Simulation summary

TiSnS2Te2 (P3m1), neutral S vacancy (next to 3 Ti), 24-atom cell, from the pure elements / PET-OMat-S (machine-learned potential) (remark: doubtful: it includes the strain energy of another functional's geometry) / defect formation energy 2.7 eV